HSE06 ΔSCF predicts that an added F atom (bonded to 2 Hf at 2.06 to 2.26 Å with an angle of 119°; 2.7 Å into the amorphous HfO2 from the interface) at an O vacancy with added 2 F (charge +2; 0.9 Å into the amorphous HfO2 from the interface) in a stack of amorphous HfO2 on an amorphous InGaZnO4 substrate (remark: atoms' shifts narrowly missed their lab check; one small model of the interface; includes a wider rearrangement of the stack; atoms move off their sites) has a F 1s peak position (binding energy, amorphous InGaZnO4 VBM at zero, calibrated to one experimental peak) of 682.25 eV.

r2SCAN-D4/SMD//B3LYP-D4 predicts that the aqueous cleavage of the Hf-O bond of Hf(OH)3-OY(OH)2(H2O) (a cluster model of doped or mixed HfO2) by OH⁻ (hydrolytic pathway, 1 M etchant, 3 added explicit waters) (remark: this method missed its lab check; the change with temperature is unreliable; the metal has fewer neighbors than in many solids, so may react far more easily than its film; the metal may hold too few waters; ωB97M-V's barriers on metals are below measured ones; forms with a further bridge, which can be much lower, were left out) has a log₁₀(k_TST/s⁻¹) per bond (80 °C, [etchant] = 1 M) of 4.4.

r2SCAN+rVV10 gives wurtzite GaN in which Ca replaces 12.5% of the cations and 4.17% of the N sites are left vacant for charge compensation (σ = 0, single SQS configuration, Ga42Ca6N46) (remark: not checked against measurements; the gap is narrow, which makes responses unsure) an open-circuit longitudinal sound velocity along the c axis of 7.28 km/s.

RPBE//rev-vdW-DF2 predicts that the formation of Ru(acac)* and O* from RuO(acac)* on the Ru(10-11) facet (acac: acetylacetonate) (remark: this method puts whole depositions too far uphill; close to its periodic image, so may depend on the cell's size) has a surface reaction energy ΔE, each adsorbate in its own cell of -0.36 eV.

r2SCAN+rVV10 predicts that the reaction B-O + H2 → B-H + H-O of one molecule with one B-O bond in BPSG oxide with atomic ratios B/Si = 3/14 and P/Si = 2/14 (simulation cell Si28B6P4O75) (at a single typical bond 1.37 Å long, where the attacked boron has 3 B–O bonds and the leaving oxygen has 1 O–B and 1 O–Si bonds 138° apart) (remark: not checked against measurements; the glass is a bond-switching model) has an energy of the pre-reaction complex relative to the gas-phase molecule and the bare glass of -0.11 eV.

r2SCAN+rVV10 predicts that wurtzite ZnSe, 180° domain wall, (21-30) wall plane (IDB* model, kink interval 2½ cells, step mechanism: kink motion, biaxial strain (in the plane perpendicular to the polarization axis): -3%) has a mean Zn bond length inside a domain of 2.412 Å, a mean bond length of Zn at the wall of 2.406 Å and a d_mean(Zn) at the domain-wall-motion transition state of 2.401 Å.

HSE06 on r2SCAN geometries predicts that a Ga atom (neighbours O at 1.83, 1.83 and 1.86 Å; nearest metal In at 2.78 Å; 1.79 Å from the defect) with the most spin in its sphere at an O vacancy (charge +1; the missing O was bonded to 1 In, 1 Ga and 2 Zn; nearest metals Ga at 1.8 Å, In at 2.0 Å, Zn at 2.6 Å, Zn at 2.8 Å and Zn at 2.9 Å) in a-InGaZnO (In:Ga:Zn = 3:1:2) (remark: not checked against measurements; a learned potential made the glass; the structure isn't a minimum in HSE06; this method's Ga and In couplings were 30 to 70% too small in two measured radicals; the isotropic part lacks core polarization; this form is never the stable one in HSE06) has a ⁶⁹Ga isotropic HFC constant of 1343 MHz, a smallest-magnitude principal value of the ⁶⁹Ga hyperfine tensor of 1275 MHz, a gallium-69 principal hyperfine parameter A of intermediate magnitude of 1277 MHz and a largest-magnitude principal component of the gallium-69 hyperfine interaction of 1476 MHz.

r²SCAN predicts that an In atom (bonded to 6 O; to 5 O without the defect; 2.55 Å from the defect) at an O vacancy (charge +2; the missing O was bonded to 2 In and 2 Zn; nearest metals Zn at 2.1 Å, In at 2.1 Å, In at 2.5 Å, Zn at 2.7 Å and Zn at 3.3 Å) in a-InGaZnO (In:Ga:Zn = 1:1:2) (remark: not checked against measurements; a learned potential made the glass; without the cell's charged background, about 0.2 eV higher per unit of positive charge; with the core hole its sign may differ) has an initial-state ΔBE(In 1s) vs. the In mean in the defect-free film of 0.41 eV and a ΔEB(In 1s, initial state) with respect to the same site in the defect-free cell of 0.27 eV.